{"formula": "Mn3Pt", "sg": "P-4m2", "xc": "r2SCAN", "mean Mn on-site force constant [N/m]": 118, "mean Pt on-site force constant [N/m]": 142}
{"formula": "AgSeO4", "sg": "C2/c", "xc": "r2SCAN", "mean Ag on-site force constant [N/m]": 187, "mean Se on-site force constant [N/m]": 835, "mean O on-site force constant [N/m]": 247}
{"formula": "NbS2Cl2", "sg": "C2/m", "xc": "r2SCAN+rVV10", "mean Nb on-site force constant [N/m]": 362, "mean S on-site force constant [N/m]": 211, "mean Cl on-site force constant [N/m]": 95}
{"formula": "ScRh3C", "sg": "Pm-3m", "xc": "r2SCAN", "mean Sc on-site force constant [N/m]": 96, "mean Rh on-site force constant [N/m]": 149, "mean C on-site force constant [N/m]": 204}